TiO2 in Pnma, (001) surface, 9.0 Å film by r2SCAN => surface energy γ 0.86 J m⁻² [experimental value: TiO2 (rutile, P42/mnm): mean surface energy 2.2 J/m² (calorimetry)]
ordered Zr0.5Ti0.5N in Pmmn, no. 59, (100) face, 6.2 Å film by PBE => surface energy γ 2.29 J m⁻²